DFT results

crystal & symmetry & system & theory & remark & result \\
\hline
C$_{6}$H$_{4}$Br$_{2}$O$_{2}$S & Pc, No. 7 & ε$_{biax}$ = +2% in the (001) plane, all other strains zero & rVV10 & doubtful & harmonic mean of the directional hole effective masses 4.306 m₀ \\
Sc$_{2}$Sn$_{3}$N$_{4}$ & P$\bar{3}$m1, No. 164 & - & SevenNet-0 (machine-learned potential) & - & atomic volume 15.1 Å³/atom \\
VRuFeIn & F$\bar{4}$3m, No. 216 & - & r2SCAN+SOC & doubtful: a missing or small moment may come from starting with too little spin, or none & computed bandgap 0.00 eV \\
MnGe2 & C2/m & - & r²SCAN & - & N(E) within ~0.2 eV of E$_{F}$ 0.376 states/eV per atom; spin polarization near the Fermi level -40.70 %; largest atomic spin magnetic moment 1.036 Bohr magnetons \\
Cd$_{2}$Si$_{2}$PAs$_{3}$ & P1, No. 1 & ordering with P1 symmetry, 58% of pairs unlike & PET-OMat-S (machine-learned potential) & - & polycrystalline shear wave velocity 2.333 km s⁻¹; Θ$_{D}$ (elastic) 267.7 K \\
NO$_{2}$ (nitrogen dioxide) & P$\bar{1}$, No. 2 & - & rVV10 & doubtful & m$_{e}$* 1.83 m₀ \\
CrBi$_{4}$Te$_{7}$ & C2/m, No. 12 & -0.8% (010) biaxial strain & GGA-PBEsol & - & a 13.92 angstrom; cell parameter along the b axis 4.345 angstrom; lattice parameter c 12.96 angstrom; density 7.804 g/cm³; ⟨d$_{NN}$⟩ 2.926 angstrom; smallest first-neighbour distance of tellurium 2.682 angstrom \\
MgCd$_{2}$Sn$_{2}$O$_{5}$ & Cm, No. 8 & using the MgCd$_{2}$Zn$_{2}$O$_{5}$ cell parameters & GGA-PBEsol & - & N(E) within ~0.2 eV of E$_{F}$ 0.109 states/eV per atom \\
FeIn & P6/mmm, No. 191 & two-up, one-down spin sequence & r2SCAN+SOC & - & net magnetization 0.29 μB per atom \\
ScHfAu$_{4}$Si$_{2}$ & Amm2, No. 38 & using the ScHfPt$_{4}$Si$_{2}$ cell parameters & r2SCAN+rVV10 & - & N(E) within ~0.2 eV of E$_{F}$ 0.263 states/eV per atom \\
Sr$_{3}$PtIn$_{3}$Sn$_{2}$ & P$\bar{6}$2m, No. 189 & uniaxial ε_[0001] = +1%, ε$_{⊥}$ = 0 & revTPSS & - & N(E) within ~0.2 eV of E$_{F}$ 0.384 states/eV per atom \\
Ta3Co7FeAl & P3m1 & - & GGA-PBEsol & - & computed bandgap 0.00 eV \\